Simulation summary

| Crystal | Symmetry | Method | Result |
|---|---|---|---|
| CsCuICl6 | P1 | r²SCAN+rVV10 | electron DOS effective mass 9.3 m0; effective conduction band density of states (300 K) 7.1e+20 cm^-3; energy separation to the next conduction band of the same spin 1.05 eV; energy separation to the opposite-spin conduction band minimum 1.08 eV; m_h 5.2 m0; density-of-states mass m_d* for holes 4.1 m0 |
| C11H9ClN2O4 | P-1 | r²SCAN+rVV10 | electron DOS effective mass 10 m0; effective conduction band density of states (300 K) 8.4e+20 cm^-3; ΔE to next CB 0.04 eV; m_h 4.9 m0; density-of-states mass m_d* for holes 5.6 m0; effective DOS N_v (T = 300 K) 3.3e+20 cm^-3 |
| K₃USn₂S₆ | C2/m | r²SCAN+rVV10 | electron DOS effective mass 13 m0; effective conduction band density of states (300 K) 1.1e+21 cm^-3; energy separation to the next conduction band of the same spin 0.00 eV; m_h 0.99 m0; density-of-states mass m_d* for holes 2.5 m0; effective DOS N_v (T = 300 K) 9.8e+19 cm^-3 |
| La₃AgSiS₇ | P6₃ | DFT-r2SCAN | electron DOS effective mass 2.0 m0; effective conduction band density of states (300 K) 7.1e+19 cm^-3; ΔE to next CB 0.42 eV; m_h 2.4 m0; density-of-states mass m_d* for holes 3.4 m0; effective DOS N_v (T = 300 K) 1.5e+20 cm^-3 |